First-principles data

Compound; Case; Functional; Remark; Log10 of the defect's own diffusion coefficient in cm²/s at 300 °C (along [010])
molybdenum vacancy on the (103)-oriented surface of C11b-structured MoSi2 terminated by both Mo and Si atoms; bulk-terminated surface; RPBE + transition-state theory with r2SCAN vibrations; "the same calculation in r2SCAN missed its lab check on pure metals' adatoms; uses lower magnetic states in which it wasn't relaxed; this ideal face wouldn't be stable in equilibrium"; -22.1